RPBE harmonic vibrations run on Au3Pd/Ir(111) surface (T = 150 °C) finished: atop CO C-O stretch = 2065 cm⁻¹
RPBE harmonic vibrations run on Rh/Ru(0001) under −0.5% strain at 245 °C finished: atop CO C-O stretch = 2022 cm⁻¹